{"formula": "L10 NiPt", "sg": "P4/mmm", "case": "Si substituting for Pt, 1 in 16", "xc": "r²SCAN", "DOS near EF (about ±0.4 eV) [states/eV per atom]": 0.932, "spin polarization ratio near the Fermi energy [%]": -56.36, "total spin magnetic moment of the cell [Bohr magnetons]": 19, "maximum local spin moment [Bohr magnetons]": 0.971}
{"formula": "hexagonal HfTe2", "sg": "P63mc", "case": "neutral O interstitial (O_{i}), periodic cell with 24 atoms", "xc": "LDA", "DOS near EF (about ±0.4 eV) [states/eV per atom]": 0.211}